HSE06 (CP2K, on relaxed structures, arrangements: 3, auxiliary basis: admm-tz2p) run on Si hopping along O-Si⁴⁺-O at a thick Si(001)/SiO2 interface, model A (around 18: Si-O-Si 136° and 129°) at +0.7% strain finished: reaction energy of the hop = 0.810 eV
r2SCAN (our DFT code, unrelaxed) run on boron dopant replacing silicon at site 4 of atomic plane 4 (coordinated by 4 Si) at the interface between silicon and amorphous Ti0.33Si0.67, sample 4 finished: dopant segregation energy referenced to the bulk = 0 eV, electron Schottky barrier shift Δφ_Bn = 0.960 eV